Calculated properties

BN2Sc in Cm, monoclinic | DFT-LDA | mean density of states in a window of roughly ±0.4 eV centred on E_F: 0.109 states/eV per atom